## BaRu₂S₄O₂ (C2), on the lattice of CaRu2S4O2
MACE-MPA-0 (machine-learned potential) results
minimum optical phonon frequency ω_min at the Γ point (imaginary modes negative): -41.86 1/cm